First-principles data

PtRhWV (Pmmm)
functional: PBEsol+SOC
remark: doubtful: it includes the strain energy of another functional's geometry
formation energy from the elements: -0.35 eV per atom

ZnV2N (R-3m)
functional: optB88-vdW
formation energy from the elements: -0.74 eV per atom

Al2NiCo2 (R3m)
functional: PET-OMat-S (machine-learned potential)
formation energy from the elements: -0.36 eV per atom

NiPt4Al5 (P4/mmm)
functional: hybrid DFT (HSE06)
remark: doubtful: it includes the strain energy of another functional's geometry
formation energy from the elements: -1.02 eV per atom

Nb3Ta3S4 (Amm2)
functional: vdW-DF2
formation energy from the elements: -0.68 eV per atom

AlGaInAs3 (Imm2)
functional: PET-OMAD-S+D3(BJ) (machine-learned potential)
formation energy from the elements: -0.24 eV per atom

scheelite-type lead tungsten oxide, C2/c starting geometry
functional: DFT (r2SCAN)
formation energy from the elements: -2.09 eV per atom
expt.: formation enthalpy -1121 kJ/mol (tetragonal)

AgHf2Ti (P4/mmm)
functional: DFT (r2SCAN)
formation energy from the elements: -0.02 eV per atom

Ti2GeO (R3m)
functional: N12
formation energy from the elements: -1.45 eV per atom

Pt3IrCa2 (R-3m)
functional: DFT (PBEsol)
formation energy from the elements: -0.79 eV per atom

gallium orthoniobate (GaNbO4) (I-4)
functional: DFT (r2SCAN)
formation energy from the elements: -2.44 eV per atom

TaNi5 (Cmmm)
functional: MS-B86bl
formation energy from the elements: -0.21 eV per atom